DFT results

At the DFT-PBEsol level, HgGeSe₂ in Pmn2₁ (remark: without LO-TO splitting) shows an ω_max(Γ) of 253 cm⁻¹. According to PET-MAD-S 1.6 (machine-learned potential), WMoN2 in Pnnm (remark: without LO-TO splitting) has an ω_max(Γ) of 632 cm⁻¹. According to SevenNet-0 (machine-learned potential), scandium aluminate in R3c (remark: without LO-TO splitting) has an ω_max(Γ) of 693 cm⁻¹. According to DFT-PBE, Al₂CS in P3m1 (remark: without LO-TO splitting) has an ω_max(Γ) of 717 cm⁻¹.